Calculated properties

With RPBE ΔSCF on r2SCAN+rVV10 geometries, we obtain for a surface Ru atom (bonded to 9 Ru, and to Cl of the adsorbate; 1.2 Å below the adsorbate-free surface's top heavy atom) beside intact adsorbed SiMeCl3 on Ru(0001), with a quarter layer of O in hcp hollows (2×2) (coverage 0.99 per nm²) (remark: its lab check passed, but had no case like this; at best metastable, as a reacted form is lower) an EB(Ru 3d5/2) (EF = 0, calibrated to one experimental line) of 279.60 eV and a Ru 3d5/2 binding energy shift relative to the substrate peak of -0.39 eV.

Calculations on the vapor-phase conversion of RuHF4 and SiH4 into RuH2F3 and SiH3F by exchange of ligands with ωB97M-V//ωB97X-D3(BJ) (remark: not checked against measurements; spin-contaminated) yield an enthalpy of activation at 298 K (doublet pathway, from separated reactants) of 97.9 kJ mol⁻¹.

With LAK on r2SCAN geometries, we obtain for an In atom (bonded to 5 O; 3.67 Å from the defect) at interstitial H (charge -1; as a hydroxyl; nearest metals Ga at 2.3 Å, Ga at 2.4 Å, Ga at 2.6 Å, Ga at 3.0 Å and In at 3.3 Å) in In-Ga-O in the amorphous phase (In:Ga at. ratio 1:2) (remark: such values missed their lab check, which had only other elements; a learned potential made the glass; metals trap two of the electrons, and in HSE06 such forms are almost never as stable as charge +1) a nuclear quadrupole interaction constant C_Q(¹¹⁵In) of 200 MHz.

With r2SCAN+rVV10, we obtain for the etch step CF3I(g) → CF2 (near the surface, with no covalent bond to it) + F (on 1 Si) + I (on 1 C and 1 Si) (CF3I breaking its C-I bond) on bare 4H-SiC(11-20) (1.07 nm² cell) (remark: not checked against measurements) an adsorption energy before reaction (negative if bound) of -1.03 eV and a reaction energy from the separated reactants to the product of -1.53 eV.

With HSE06 on r2SCAN geometries, we obtain for a Ga atom (bonded to 5 O; 3.43 Å from the defect) at an O vacancy holding two H (charge +2; as one H on metal and a hydroxyl; the missing O was bonded to 1 In, 2 Ga and 1 Zn; nearest metals Ga at 1.8 Å, Ga at 2.3 Å, In at 2.4 Å, Zn at 2.8 Å and Ga at 3.4 Å) in a-In–Ga–Zn–O with cation ratio In:Ga:Zn = 2:3:1 (remark: such values missed their lab check; a learned potential made the glass; the sign means little, as η is near 1) a gallium-71 quadrupolar coupling C_Q of 14.2 MHz.

Calculations on the gas-phase dissociative ionization e⁻ + Co(CO)(NO)(thf) → Co(CO)(thf)⁺ + NO + 2 e⁻ (thf: tetrahydrofuran) with B2GP-PLYP-D3(BJ)//ωB97X-D3(BJ) (remark: not checked against measurements; the double hybrid and the other functionals disagree) yield a thermodynamic threshold (T = 0 K) of 6.54 eV.

Calculations on near-interfacial V_In defect containing 2 added H atoms, a-HfO2 on a-In2O3 (z = 0.8 Å into amorphous In2O3, with z = 0 at interface 1) with HSE06 hybrid DFT (remark: one site in one model; this method missed its lab check) yield an isotropic 17O hyperfine splitting constant of the atom bearing the most spin density, in the 0 charge state of -61.6 MHz.

Calculations on an intermediate of the gas-phase ligand exchange Ni(EtCp)2 + Al(CH3)3 → Ni(EtCp)(CH3) + Al(EtCp)(CH3)2 (triplet, both the breaking and the forming bonds present) with ωB97X-D3(BJ) yield a S_rel (298 K, 1 bar, separated reactants as zero) of -200.7 J/(mol K), an internuclear distance R(Ni–Al) of the additional bond between the two reactant fragments of 2.75 Å, a Mayer bond order (MBO) of the additional Ni–Al bond linking the reactants of 0.15, an overall charge on the first reactant's atoms by Hirshfeld (stockholder) partitioning of 0.17 e and a sum of atomic spin populations over the first reactant of 1.93.

Calculations on the aqueous reaction HF + [Si(O)(OSiH3)3]⁻ → SiH3(OH) + [Si(O)F(OSiH3)2]⁻ (undissociated molecules at 1 mol/L in pure water, no explicit solvent) with ωB97M-V/SMD//B3LYP-D4 (remark: checked against only a few measurements; the continuum hydrates HF too weakly; continuum solvation is poor at so high a charge) yield a ΔG of reaction (25 °C) of -36.9 kJ mol⁻¹ and an electronic energy change of the reaction of -31.2 kJ mol⁻¹.

With r2SCAN+rVV10, we obtain for zinc blende BeO with Zn on 8.33% of the cation sites (stress-free, one quasi-random Be44Zn4O48 cell) (remark: not checked against measurements) an energy difference from the wurtzite phase, E − E_wurtzite of 9.6 meV per formula unit.

With r2SCAN+rVV10, we obtain for polar orthorhombic (Pca21) ZrO2 with Al on 12.5% of the cation sites and compensating vacancies on 3.12% of the O sites, with the dopants filling adjacent cation planes in turn, normal to the polar phase's b axis (crossing pathway (O through the cation planes, via Pbcm), uniform ferroelectric switching in a Zr28Al4O62 supercell at zero stress) (remark: the polar phase is strongly distorted; includes an atom's hop to another site) an average volume per cation in the transition-state structure of 32.43 Å^3 and a calculated energy band gap (at the transition state) of 3.94 eV.

Calculations on an interstitial O atom close to the interface between SiO2 and 4H-SiC(11-20) (1.4 Å into the 4H-SiC from interface 1, bonded to 2 Si at charge +2, bonded to 3 Si at charge -2) with r2SCAN meta-GGA (remark: one site in one model; includes a wider rearrangement of the stack; its rebonding leaves an atom further out short of a bond; the defect moves or rebonds away from this site; the same calculation in HSE06 missed its lab check) yield a Hubbard U of the defect level, U_eff, with q = +1 as the middle charge state of 0.98 eV and a Hubbard U of the defect level, U_eff, with q = 0 as the middle charge state of 2.56 eV.

Calculations on an In atom (bonded to 5 O; 2.63 Å from the defect) at interstitial H (charge -1; as a hydroxyl; nearest metals Ga at 2.3 Å, Zn at 2.4 Å, Zn at 2.5 Å, Zn at 2.6 Å and In at 2.6 Å) in a-InGaZnO4 cooled at a rate of 3 × 10¹² K/s with r2SCAN meta-GGA (remark: such values missed their lab check, which had only other elements; a learned potential made the glass; it may ionize in a larger cell; metals trap two of the electrons, and in HSE06 such forms are almost never as stable as charge +1) yield a nuclear quadrupole interaction constant C_Q(¹¹⁵In) of -215 MHz and an EFG asymmetry parameter η of 0.50.

With rev-vdW-DF2//r2SCAN+rVV10, we obtain for the reaction H2O(g) → O(surface) + H2(g) on initially unpassivated silver (111) surface with oxygen adsorbed to an areal density of 4.6 atoms/nm² (simulation cell with a 0.86 nm² cross-section parallel to the surface) (remark: r2SCAN+rVV10 missed its lab check; a rebuilt layer, which a real surface needn't reach) a cumulative average reaction energy up to this coverage, starting from zero of 1.93 eV.

With r2SCAN meta-GGA, we obtain for an O atom (bonded to 4 In; 2.94 Å from the defect) at interstitial H (charge -1; as a hydroxyl; nearest metals Ga at 2.7 Å, Zn at 2.7 Å, In at 2.8 Å, In at 3.0 Å and In at 3.2 Å) in amorphous In-Ga-Zn oxide (In:Ga:Zn = 10:1:1) (remark: such values missed their lab check; a learned potential made the glass; it may ionize in a larger cell; metals trap two of the electrons, and in HSE06 such forms are almost never as stable as charge +1; includes a lasting rearrangement of the glass) a ¹⁷O quadrupolar coupling constant C_Q of 1.74 MHz and an EFG asymmetry parameter η of 0.78.

Calculations on the gas-phase oxidative addition Ru(CH3)Cp(CO) + CH4 → RuH(CH3)2Cp(CO) with ωB97M-V//ωB97X-D3(BJ) yield an Eckart tunnelling factor κ at 100 °C for the highest TS of 1.4, an Eckart tunnelling factor κ at 200 °C for the highest TS of 1.2, an Eckart tunnelling factor κ at 300 °C for the highest TS of 1.2 and an Eckart tunnelling factor κ at 400 °C for the highest TS of 1.1.